Crystal; Case; Theory; Remark; Calculated mean energy of the second-lowest minority-spin impurity band in the gap (above the valence band edge) [eV]; Calculated bottom of the second-lowest minority-spin impurity band in the gap (above the valence band edge) [eV]; Calculated top of the second-lowest minority-spin impurity band in the gap (above the valence band edge) [eV]; Filling of the second-lowest minority-spin impurity band in the gap [%]; Share on Sn of the second-lowest minority-spin impurity band in the gap [%]; Share on Sn's neighbors of the second-lowest minority-spin impurity band in the gap [%]
heavily tin-doped GaN (P63mc, 6.25% of the nitrogen replaced, 2.7×10²¹ dopant atoms/cm³); neutral dopants arranged periodically, fixed undoped r2SCAN cell, without spin-orbit interaction; HSE06 on r2SCAN geometries; not checked against measurements; 2.03; 1.69; 3.92; 89; 33; 26